| compound | symmetry | functional | remark | highest-frequency Γ mode without LO–TO splitting [cm⁻¹] |
|---|---|---|---|---|
| ordered W0.5Mo0.5Al5 | P312 | EAM (force field) | without LO-TO splitting | 280 |